First-principles data

According to DFT (r2SCAN), rhombohedral La<sub>4</sub>N<sub>3</sub>S [No. 166] has an occupation n_5d per La atom of 1.5, a DOS-weighted average of E − E<sub>F</sub> over occupied La 5d states of -2.82 eV, an occupation n_4f per La atom of 0.2, a DOS-weighted average of E − E<sub>F</sub> over occupied La 4f states of -2.62 eV, an occupation n_2p per N atom of 4.0 and a DOS-weighted average of E − E<sub>F</sub> over occupied N 2p states of -2.67 eV.
According to r2SCAN+rVV10, triclinic C<sub>17</sub>H<sub>10</sub>F<sub>4</sub>N<sub>2</sub> [No. 2] has an occupation n_2p per F atom of 5.0 and an occupied F 2p band center relative to the valence band maximum of -7.21 eV.
At the DFT (r2SCAN) level, Fe4NiPd2Pt2 [C2/m] shows an occupation n_3d per Fe atom of 6.5, a DOS-weighted average of E − E<sub>F</sub> over occupied Fe 3d states of -3.35 eV, an occupation n_3d per Ni atom of 8.8, a DOS-weighted average of E − E<sub>F</sub> over occupied Ni 3d states of -2.18 eV, an occupation n_4d per Pd atom of 9.3 and a DOS-weighted average of E − E<sub>F</sub> over occupied Pd 4d states of -3.45 eV.
At the DFT (r2SCAN) level, monoclinic Ti<sub>2</sub>HfSc<sub>3</sub>N<sub>6</sub> [No. 12] shows an occupation n_2p per N atom of 4.2 and a DOS-weighted average of E − E<sub>F</sub> over occupied N 2p states of -4.78 eV.
According to DFT (r2SCAN), orthorhombic divanadium nitride [No. 60] has an occupation n_3d per V atom of 3.8, a DOS-weighted average of E − E<sub>F</sub> over occupied V 3d states of -2.47 eV, an occupation n_2p per N atom of 4.1 and a DOS-weighted average of E − E<sub>F</sub> over occupied N 2p states of -6.43 eV.
According to DFT (r2SCAN), rhombohedral trinickel diselenide [No. 155] has an occupation n_3d per Ni atom of 8.9, a DOS-weighted average of E − E<sub>F</sub> over occupied Ni 3d states of -1.95 eV, an occupation n_4p per Se atom of 4.5 and a DOS-weighted average of E − E<sub>F</sub> over occupied Se 4p states of -5.21 eV.
At the DFT (r2SCAN) level, tetragonal GaCuTi<sub>2</sub> [No. 123] shows an occupation n_4p per Ga atom of 2.5 and a DOS-weighted average of E − E<sub>F</sub> over occupied Ga 4p states of -3.36 eV.
At the DFT (r2SCAN) level, CaAgBiF6 [P42nm, tetragonal] shows an occupation n_2p per F atom of 5.7 and an occupied F 2p band center relative to the valence band maximum of -3.94 eV.